According to rev-vdW-DF2//r2SCAN+rVV10, a neutral Sb atom on Si's site in clean Si(001)-2×1, with its top layer of As (2.36 nm² cell) (remark: r2SCAN+rVV10 missed its lab check) has a segregation energy from the ninth atomic layer to the second atomic layer (negative if favourable) of -0.32 eV, a segregation energy from the ninth atomic layer to the third atomic layer (between the dimer rows) (negative if favourable) of -0.11 eV, a segregation energy from the ninth atomic layer to the fourth atomic layer (between the dimer rows) (negative if favourable) of -0.10 eV, a segregation energy from the ninth atomic layer to the fourth atomic layer (under a dimer row) (negative if favourable) of 0.15 eV and a segregation energy from the ninth atomic layer to the sixth atomic layer (negative if favourable) of 0.00 eV.